Calculated properties

Ga₂Al₃P₄As (Imm2) by DFT (PBEsol) -> atomic volume 20.8 Å3/atom
W4Mo3 (R3m) by DFT (r2SCAN) -> atomic volume 15.8 Å3/atom